PtPd₂Au in P4/mmm
functional: WC
V/N: 15.5 A^3/atom

Rb2Na2TiTe4 in C222
functional: DFT-HSE06
density: 3.357 g/cm³
mean nearest-neighbour distance: 2.974 angstrom
cell parameter a: 7.153 angstrom
b-axis length: 14.86 angstrom
unit-cell parameter c: 7.214 angstrom
mean distance between the rubidium site and the 14 closest atoms: 4.312 angstrom

MgZnSn₂As₄ in I-4
functional: WC
V/N: 26.3 A^3/atom

SrPtSn₂Si in I4mm
functional: DFT-r2SCAN
enthalpy of formation: -0.64 eV atom⁻¹

MgZnGeO4 in Cmc21
functional: DFT-PBEsol
mean clamped-ion dielectric constant: 4.261
long-wavelength refractive index n_∞ averaged over polarisation directions: 2.064

Ti₂TaNbCu₈ in C2/m, +1% biaxial strain in the (010) plane
functional: PET-OMAD-S (machine-learned potential)
frequency of the lowest Γ-point optical mode (negative values denote imaginary frequencies): 73.67 cm-1

Zr₂N₂Te in P6₃/mmc, -1% biaxial strain in the (0001) plane
functional: DFT-r2SCAN
theoretical VBM–CBM gap: 0.00 eV

β-BaZrF₆
functional: DFT-r2SCAN
static dielectric constant κ: 10.5

BaZn₄GeSi₂ in P4/mmm
functional: DFT-r2SCAN
bulk resistivity at room temperature: 37.8 μΩ-cm

SrAs in Immm
functional: DFT-HSE06
theoretical direct band gap: 1.206 eV

B19 WIr in Pmma
functional: TM
theoretical VBM–CBM gap: 0.00 eV

Ta₂TiCo₉ in P-3m1, +3% biaxial strain in the (0001) plane
functional: PET-MAD-S 1.6 (machine-learned potential)
strain energy E_s: 30.66 meV/atom
mean biaxial stress (tension positive): 13.45 GPa

LuBr₂Cl in P1
functional: optB88-vdW+U
theoretical direct band gap: 4.284 eV

V2In in I4/mmm
functional: TPSS
D(E) averaged from about 0.2 eV below to about 0.2 eV above E_F: 0.716 states/eV per atom
average Fermi velocity: 3.417 10⁵ m/s

ordered Mg₀.₅Zn₁.₅Ni in P6/mmm, on the lattice of MgPd2Zn3
functional: DFT-r2SCAN
remark: without LO-TO splitting
ω_max(Γ): 271 cm-1

ordered BaGa₀.₅Al₃.₅ in P-4m2
functional: DFT-PBEsol
remark: doubtful
D(E) averaged from about 0.2 eV below to about 0.2 eV above E_F: 0.237 states/eV per atom